Calculated properties

At the rev-vdW-DF2 level, Ta(CH3)Cl(ads) → Ta(CH3)(ads) + Cl(ads) on Si-terminated TaSi2(10-12) shows a d(Ta–Cl) at the transition state for the bond being cleaved of 3.46 Å, a modulus of the imaginary harmonic frequency of the transition structure on a rigid slab of 61 cm⁻¹, a q_Bader(ads) at the TS of 0.12 e and a zero-point energy correction to the forward activation energy of -0.05 eV.